Na2Cd2O3 [I41md]; PBE; calculated minimum direct band gap 0.76 eV